Relaxed structures from a DFT study of Mg substituting for Si at the (114)[1-10] symmetric tilt grain boundary in C11b WSi2

They can include metastable forms and reference structures, such as a clean host or a free molecule. Learned potentials proposed many of the starting structures, and made any amorphous part.

A periodic cell (1 Mg, 95 Si and 48 W atoms), relaxed in r2SCAN with the first 24 atoms held:
144
Lattice="6.8128 -5.9878 0 6.8128 5.9878 0 0 0 24.0096" pbc="T T T"
Si 7.663 -3.423 0.211
Si 5.392 2.565 0.211
Si 9.934 2.565 0.211
W 2.41 -1.005 0.593
W 6.952 -1.005 0.593
W 11.494 -1.005 0.593
Si 2.732 1.498 1.086
Si 7.274 1.498 1.086
Si 11.815 1.498 1.086
Si 4.811 -1.777 1.706
Si 9.353 -1.777 1.706
Si 7.082 4.211 1.706
Si 1.899 0.114 22.129
Si 6.441 0.114 22.129
Si 10.982 0.114 22.129
Si 6.487 -2.533 22.416
Si 4.215 3.455 22.416
Si 8.757 3.455 22.416
W 6.388 -5.093 22.952
W 4.117 0.895 22.952
W 8.659 0.895 22.952
Si 4.546 -1.522 23.356
Si 9.088 -1.522 23.356
Si 6.817 4.466 23.356
W 7.205 -5.238 2.104
W 4.935 0.75 2.104
W 9.477 0.751 2.107
Si 7.105 -2.681 2.592
Si 4.835 3.308 2.594
Si 9.377 3.307 2.594
Si 2.617 -0.099 3.071
Si 7.159 -0.097 3.073
Si 11.7 -0.097 3.075
W 4.867 -3.522 3.561
W 9.41 -3.524 3.553
W 7.142 2.467 3.562
Si 4.881 -0.933 4.098
Si 9.424 -0.937 4.099
Si 7.153 5.054 4.1
Si 7.144 -4.372 4.544
Si 4.872 1.618 4.544
Si 9.414 1.613 4.548
W 2.611 -1.806 5.049
W 7.152 -1.801 5.04
W 4.884 4.189 5.046
Si 2.604 0.766 5.552
Si 7.146 0.761 5.557
Si 11.689 0.758 5.562
Si 4.876 -2.653 6.036
Si 9.42 -2.649 6.038
Si 7.149 3.338 6.04
W 0.33 -0.08 6.525
W 4.883 -0.081 6.516
W 9.419 -0.088 6.533
Si 7.145 -3.488 7.041
Si 4.88 2.501 7.045
Si 9.42 2.492 7.054
Si 2.602 -0.924 7.53
Si 7.146 -0.921 7.524
Si 11.683 -0.92 7.546
W 2.614 1.607 7.922
W 7.151 1.63 8.011
W 11.683 1.628 8.019
Si 4.869 -1.756 8.505
Si 7.126 4.23 8.518
Si 9.408 -1.791 8.565
Si 7.205 -5.195 8.985
Si 4.852 0.792 8.978
Si 9.429 0.761 8.973
W 7.047 -2.621 9.446
W 9.386 3.349 9.482
W 4.906 3.371 9.482
Si 7.165 -0.112 10.058
Si 11.689 -0.119 10.106
Si 2.652 -0.171 10.157
Mg 9.343 -3.566 10.402
Si 4.849 -3.47 10.403
Si 7.141 2.523 10.394
W 4.986 -0.914 10.948
W 9.446 -0.819 11.004
W 7.215 5.097 10.976
Si 6.818 -4.438 11.345
Si 9.12 1.576 11.345
Si 4.566 1.497 11.359
Si 5.958 3.392 12.212
Si 3.75 -2.569 12.259
Si 8.243 -2.567 12.274
W 6.75 0.964 12.558
W 11.251 0.996 12.604
W 2.066 0.967 12.711
Si 1.825 -1.535 13.091
Si 6.365 -1.519 13.109
Si 10.894 -1.515 13.08
Si 6.57 -4.222 13.723
Si 4.239 1.764 13.717
Si 8.847 1.772 13.711
W 4.165 -0.767 14.137
W 8.701 -0.753 14.139
W 6.427 5.218 14.123
Si 4.268 -3.324 14.62
Si 8.786 -3.319 14.639
Si 6.529 2.661 14.599
Si 1.931 0.081 15.106
Si 6.473 0.09 15.085
Si 11.02 0.083 15.089
W 6.489 -2.474 15.602
W 4.223 3.506 15.582
W 8.764 3.505 15.583
Si 6.477 -5.061 16.119
Si 4.206 0.928 16.117
Si 8.748 0.928 16.116
Si 4.213 -1.625 16.566
Si 8.757 -1.627 16.574
Si 6.488 4.359 16.559
W 8.745 -4.196 17.092
W 6.473 1.797 17.07
W 11.017 1.793 17.076
Si 1.935 -0.77 17.58
Si 6.478 -0.766 17.578
Si 11.021 -0.769 17.575
Si 6.475 -3.34 18.059
Si 4.206 2.647 18.055
Si 8.747 2.647 18.054
W 4.203 0.073 18.546
W 8.747 0.074 18.546
W 13.287 0.071 18.543
Si 4.202 -2.499 19.071
Si 8.744 -2.499 19.074
Si 6.473 3.489 19.07
Si 1.934 0.914 19.557
Si 6.476 0.915 19.551
Si 11.019 0.914 19.553
W 1.927 -1.637 20.038
W 6.469 -1.635 20.04
W 11.012 -1.636 20.038
Si 6.484 -4.228 20.527
Si 4.214 1.76 20.526
Si 8.755 1.76 20.526
Si 4.181 -0.771 20.986
Si 8.723 -0.771 20.986
Si 6.452 5.216 20.986
W 8.777 -3.35 21.507
W 4.235 -3.35 21.506
W 6.506 2.638 21.505

A slab (1 Mg, 95 Si and 48 W atoms), relaxed in r2SCAN with the first 24 atoms held:
144
Lattice="6.8128 -5.9878 0 6.8128 5.9878 0 0 0 37.21" pbc="T T F"
Si 1.984 0.124 16.901
Si 6.526 0.124 16.901
Si 11.068 0.124 16.901
Si 6.538 -2.527 17.208
Si 4.267 3.461 17.208
Si 8.809 3.461 17.208
W 6.48 -5.102 17.763
W 4.209 0.886 17.763
W 8.751 0.886 17.763
Si 4.564 -1.54 18.155
Si 9.106 -1.54 18.155
Si 6.835 4.448 18.155
Si 7.688 -3.392 19.041
Si 5.416 2.596 19.041
Si 9.958 2.596 19.041
W 2.389 -0.975 19.374
W 6.931 -0.975 19.374
W 11.473 -0.975 19.374
Si 2.749 1.519 19.88
Si 7.291 1.519 19.88
Si 11.833 1.519 19.88
Si 4.812 -1.76 20.519
Si 9.355 -1.76 20.519
Si 7.083 4.228 20.519
Si 6.547 -5.138 6.418
Si 4.305 0.392 6.529
Si 8.795 0.397 6.526
Mg 6.524 -1.936 7.446
W 2.001 0.82 7.507
W 11.095 0.823 7.508
W 6.551 0.867 7.521
Si 1.904 -1.648 7.919
Si 11.163 -1.646 7.92
Si 4.258 2.004 8.214
Si 8.834 2.003 8.218
Si 6.547 -4.292 8.582
W 4.23 -0.734 8.925
W 8.846 -0.735 8.923
W 6.54 5.237 8.966
Si 4.288 -3.262 9.254
Si 8.797 -3.263 9.253
Si 6.542 2.658 9.31
Si 6.539 0.005 9.818
Si 2.027 0.083 9.895
Si 11.054 0.083 9.895
W 6.541 -2.515 10.421
W 4.272 3.51 10.404
W 8.811 3.508 10.405
Si 4.279 0.955 10.825
Si 8.803 0.954 10.825
Si 6.541 -5.079 10.919
Si 4.278 -1.636 11.34
Si 8.803 -1.637 11.339
Si 6.541 4.339 11.361
W 8.819 -4.189 11.869
W 6.541 1.794 11.855
W 11.077 1.799 11.87
Si 6.541 -0.763 12.343
Si 2.003 -0.772 12.363
Si 11.078 -0.772 12.363
Si 6.541 -3.34 12.837
Si 4.27 2.639 12.843
Si 8.813 2.639 12.843
W 4.272 0.081 13.333
W 8.809 0.081 13.333
W 13.354 0.075 13.349
Si 4.269 -2.494 13.855
Si 8.81 -2.494 13.855
Si 6.54 3.487 13.858
Si 2.003 0.926 14.329
Si 6.542 0.921 14.327
Si 11.081 0.926 14.329
W 1.997 -1.628 14.841
W 6.54 -1.628 14.838
W 11.082 -1.628 14.841
Si 6.548 -4.223 15.324
Si 4.278 1.763 15.322
Si 8.819 1.763 15.322
Si 4.258 -0.765 15.772
Si 8.799 -0.766 15.772
Si 6.528 5.219 15.78
W 4.295 -3.344 16.3
W 8.837 -3.344 16.3
W 6.566 2.642 16.3
W 7.21 -5.22 20.923
W 4.939 0.768 20.923
W 9.481 0.768 20.923
Si 7.104 -2.661 21.407
Si 4.833 3.327 21.408
Si 9.375 3.327 21.407
Si 2.624 -0.078 21.88
Si 7.166 -0.078 21.88
Si 11.707 -0.077 21.88
W 4.871 -3.505 22.367
W 9.413 -3.505 22.367
W 7.142 2.483 22.367
Si 4.888 -0.915 22.922
Si 9.43 -0.915 22.922
Si 7.159 5.073 22.922
Si 7.147 -4.355 23.365
Si 4.876 1.633 23.365
Si 9.418 1.633 23.365
W 2.619 -1.788 23.859
W 7.161 -1.788 23.859
W 4.89 4.2 23.859
Si 2.611 0.771 24.374
Si 7.153 0.771 24.374
Si 11.695 0.771 24.374
Si 4.887 -2.641 24.848
Si 9.428 -2.641 24.848
Si 7.157 3.347 24.848
W 0.343 -0.067 25.353
W 4.885 -0.067 25.353
W 9.427 -0.067 25.353
Si 7.157 -3.502 25.863
Si 4.886 2.486 25.863
Si 9.428 2.486 25.863
Si 2.614 -0.918 26.382
Si 7.156 -0.918 26.382
Si 11.698 -0.918 26.382
W 2.616 1.642 26.795
W 7.158 1.642 26.795
W 11.7 1.642 26.795
Si 4.886 -1.793 27.327
Si 9.428 -1.794 27.327
Si 7.157 4.194 27.327
Si 7.157 -5.173 27.925
Si 4.886 0.815 27.925
Si 9.428 0.815 27.925
W 7.157 -2.631 28.288
W 4.886 3.356 28.288
W 9.428 3.357 28.288
Si 2.617 0.11 28.946
Si 7.159 0.11 28.946
Si 11.701 0.11 28.946
Si 4.885 -3.529 29.288
Si 9.426 -3.529 29.288
Si 7.155 2.459 29.288
W 4.89 -1.058 29.691
W 9.432 -1.058 29.691
W 7.161 4.929 29.691
Si 2.62 -1.387 30.715
Si 7.162 -1.387 30.715
Si 11.703 -1.387 30.715

A slab (1 Mg, 95 Si and 48 W atoms), relaxed in r2SCAN with the first 24 atoms held:
144
Lattice="6.8128 -5.9878 0 6.8128 5.9878 0 0 0 37.21" pbc="T T F"
Si 1.984 0.124 16.901
Si 6.526 0.124 16.901
Si 11.068 0.124 16.901
Si 6.538 -2.527 17.208
Si 4.267 3.461 17.208
Si 8.809 3.461 17.208
W 6.48 -5.102 17.763
W 4.209 0.886 17.763
W 8.751 0.886 17.763
Si 4.564 -1.54 18.155
Si 9.106 -1.54 18.155
Si 6.835 4.448 18.155
Si 7.688 -3.392 19.041
Si 5.416 2.596 19.041
Si 9.958 2.596 19.041
W 2.389 -0.975 19.374
W 6.931 -0.975 19.374
W 11.473 -0.975 19.374
Si 2.749 1.519 19.88
Si 7.291 1.519 19.88
Si 11.833 1.519 19.88
Si 4.812 -1.76 20.519
Si 9.355 -1.76 20.519
Si 7.083 4.228 20.519
Si 6.541 -5.373 6.496
Si 4.302 0.333 6.556
Si 8.778 0.333 6.558
W 1.999 0.797 7.518
W 11.084 0.798 7.518
W 6.539 0.777 7.574
Si 1.937 -1.664 7.928
Si 11.143 -1.663 7.93
Si 4.242 2.007 8.188
Si 8.839 2.004 8.192
Si 6.541 -4.155 8.463
W 4.253 -0.739 8.921
W 8.829 -0.74 8.924
W 6.541 5.246 8.94
Si 4.298 -3.273 9.266
Si 8.783 -3.274 9.268
Si 6.539 2.651 9.294
Si 6.541 -0.02 9.856
Si 2.023 0.077 9.897
Si 11.059 0.077 9.898
W 6.54 -2.52 10.445
W 4.278 3.511 10.405
W 8.801 3.511 10.405
Si 4.272 0.951 10.824
Si 8.808 0.951 10.824
Si 6.54 -5.065 10.874
Si 4.279 -1.637 11.347
Si 8.801 -1.637 11.348
Si 6.54 4.343 11.358
W 8.819 -4.19 11.864
W 6.541 1.787 11.853
W 11.075 1.798 11.864
Si 2 -0.771 12.36
Si 6.54 -0.766 12.352
Si 11.081 -0.771 12.361
Si 6.54 -3.343 12.837
Si 4.267 2.639 12.843
Si 8.815 2.639 12.843
W 4.268 0.079 13.336
W 8.813 0.079 13.336
W 13.353 0.079 13.342
Si 4.269 -2.495 13.856
Si 8.81 -2.495 13.855
Si 6.54 3.488 13.855
Si 2.001 0.925 14.329
Si 6.542 0.92 14.327
Si 11.083 0.925 14.329
W 1.996 -1.629 14.84
W 6.539 -1.631 14.841
W 11.083 -1.629 14.84
Si 6.548 -4.223 15.323
Si 4.278 1.762 15.321
Si 8.818 1.762 15.321
Si 4.258 -0.766 15.772
Si 8.799 -0.766 15.772
Si 6.528 5.22 15.776
W 4.295 -3.345 16.301
W 8.837 -3.344 16.3
W 6.566 2.642 16.299
W 7.21 -5.219 20.924
W 4.939 0.768 20.924
W 9.48 0.768 20.924
Si 7.104 -2.661 21.406
Si 4.833 3.328 21.407
Si 9.374 3.327 21.406
Si 2.624 -0.077 21.88
Si 7.166 -0.077 21.88
Si 11.707 -0.077 21.879
W 4.871 -3.503 22.369
W 9.413 -3.503 22.371
W 7.141 2.484 22.37
Si 4.888 -0.916 22.918
Si 9.43 -0.913 22.922
Si 7.158 5.075 22.922
Si 7.147 -4.353 23.365
Si 4.876 1.634 23.365
Si 9.418 1.635 23.365
W 2.62 -1.787 23.859
W 7.16 -1.787 23.858
W 4.89 4.202 23.859
Si 2.61 0.774 24.376
Si 7.155 0.773 24.375
Si 11.695 0.77 24.373
Si 4.886 -2.64 24.848
Si 9.427 -2.639 24.849
Si 7.158 3.349 24.849
W 0.341 -0.063 25.352
W 4.885 -0.064 25.359
W 9.43 -0.063 25.353
Si 7.157 -3.498 25.869
Si 4.885 2.495 25.861
Si 9.427 2.49 25.87
Si 2.606 -0.922 26.372
Si 7.163 -0.922 26.371
Si 11.698 -0.914 26.378
W 2.625 1.642 26.803
W 7.148 1.641 26.803
W 11.7 1.644 26.796
Si 4.886 -1.804 27.323
Si 9.433 -1.778 27.331
Si 7.154 4.209 27.332
Si 7.153 -5.158 27.926
Si 4.886 0.775 27.873
Si 9.43 0.829 27.925
W 7.176 -2.611 28.281
W 4.887 3.348 28.29
W 9.41 3.376 28.282
Si 11.698 0.039 28.911
Si 2.616 0.088 28.91
Si 7.156 0.085 28.907
Si 4.893 -3.568 29.262
Si 9.428 -3.497 29.284
Si 7.164 2.49 29.284
W 4.886 -1.135 29.72
W 9.391 -1.016 29.701
W 7.192 4.973 29.701
Mg 4.891 1.477 30.585
Si 11.698 -1.39 30.735
Si 2.64 -1.312 30.755
Si 7.131 -1.31 30.757

A slab (96 Si and 48 W atoms), relaxed in r2SCAN with the first 24 atoms held:
144
Lattice="6.8128 -5.9878 0 6.8128 5.9878 0 0 0 37.21" pbc="T T F"
Si 1.984 0.124 16.901
Si 6.526 0.124 16.901
Si 11.068 0.124 16.901
Si 6.538 -2.527 17.208
Si 4.267 3.461 17.208
Si 8.809 3.461 17.208
W 6.48 -5.102 17.763
W 4.209 0.886 17.763
W 8.751 0.886 17.763
Si 4.564 -1.54 18.155
Si 9.106 -1.54 18.155
Si 6.835 4.448 18.155
Si 7.688 -3.392 19.041
Si 5.416 2.596 19.041
Si 9.958 2.596 19.041
W 2.389 -0.975 19.374
W 6.931 -0.975 19.374
W 11.473 -0.975 19.374
Si 2.749 1.519 19.88
Si 7.291 1.519 19.88
Si 11.833 1.519 19.88
Si 4.812 -1.76 20.519
Si 9.355 -1.76 20.519
Si 7.083 4.228 20.519
Si 6.541 -5.371 6.496
Si 4.302 0.334 6.556
Si 8.778 0.334 6.558
W 1.998 0.798 7.518
W 11.084 0.798 7.517
W 6.54 0.778 7.574
Si 1.941 -1.664 7.928
Si 11.146 -1.663 7.93
Si 4.242 2.006 8.189
Si 8.839 2.005 8.191
Si 6.542 -4.154 8.463
W 4.254 -0.739 8.921
W 8.831 -0.74 8.923
W 6.543 5.247 8.94
Si 4.299 -3.273 9.266
Si 8.784 -3.274 9.268
Si 6.54 2.651 9.294
Si 6.542 -0.02 9.856
Si 2.024 0.078 9.897
Si 11.06 0.078 9.897
W 6.54 -2.52 10.445
W 4.279 3.512 10.405
W 8.802 3.512 10.405
Si 4.273 0.952 10.824
Si 8.809 0.951 10.824
Si 6.54 -5.065 10.874
Si 4.279 -1.636 11.347
Si 8.802 -1.636 11.347
Si 6.541 4.343 11.358
W 8.819 -4.19 11.864
W 6.541 1.787 11.853
W 11.076 1.798 11.864
Si 2 -0.771 12.36
Si 6.541 -0.765 12.352
Si 11.081 -0.771 12.361
Si 6.541 -3.342 12.837
Si 4.267 2.64 12.843
Si 8.816 2.64 12.843
W 4.268 0.08 13.336
W 8.813 0.08 13.336
W 13.353 0.079 13.342
Si 4.269 -2.494 13.855
Si 8.81 -2.494 13.855
Si 6.54 3.488 13.855
Si 2.001 0.926 14.329
Si 6.542 0.92 14.327
Si 11.083 0.926 14.329
W 1.996 -1.629 14.84
W 6.539 -1.63 14.841
W 11.083 -1.629 14.84
Si 6.548 -4.223 15.323
Si 4.278 1.763 15.321
Si 8.818 1.762 15.321
Si 4.258 -0.766 15.772
Si 8.799 -0.766 15.772
Si 6.528 5.22 15.776
W 4.295 -3.344 16.3
W 8.837 -3.344 16.3
W 6.566 2.642 16.299
W 7.211 -5.219 20.924
W 4.94 0.768 20.92
W 9.481 0.769 20.924
Si 7.104 -2.661 21.407
Si 4.833 3.329 21.406
Si 9.375 3.327 21.407
Si 2.624 -0.077 21.881
Si 7.165 -0.077 21.88
Si 11.708 -0.076 21.88
W 4.871 -3.502 22.37
W 9.413 -3.503 22.37
W 7.142 2.484 22.369
Si 4.888 -0.917 22.918
Si 9.428 -0.911 22.922
Si 7.16 5.077 22.922
Si 7.146 -4.352 23.368
Si 4.876 1.632 23.356
Si 9.419 1.636 23.368
W 2.621 -1.788 23.861
W 7.159 -1.788 23.86
W 4.89 4.202 23.855
Si 2.612 0.773 24.375
Si 7.153 0.773 24.374
Si 11.695 0.774 24.381
Si 9.423 -2.636 24.848
Si 7.161 3.352 24.847
Si 4.886 -2.64 24.858
W 4.885 -0.067 25.345
W 0.346 -0.066 25.351
W 9.424 -0.066 25.351
Si 4.885 2.487 25.826
Si 7.154 -3.498 25.877
Si 9.43 2.49 25.877
Si 2.611 -0.924 26.373
Si 7.159 -0.924 26.372
Si 11.698 -0.888 26.383
W 2.612 1.638 26.808
W 7.161 1.638 26.807
W 11.699 1.658 26.806
Si 9.427 -1.783 27.329
Si 7.159 4.205 27.329
Si 4.886 -1.785 27.353
Si 4.886 0.785 27.843
Si 7.111 -5.168 27.935
Si 9.471 0.82 27.935
W 4.886 3.319 28.222
W 7.149 -2.614 28.311
W 9.435 3.373 28.311
Si 2.607 0.075 28.888
Si 7.165 0.072 28.884
Si 11.698 -0.017 29.047
Si 4.889 -3.569 29.285
Si 9.488 -3.498 29.309
Si 7.099 2.488 29.309
W 9.4 -1.051 29.7
W 4.887 -0.958 29.725
W 7.184 4.938 29.699
Si 4.89 1.622 30.293
Si 2.621 -1.336 30.738
Si 7.151 -1.332 30.739
Si 4.887 4.129 30.735
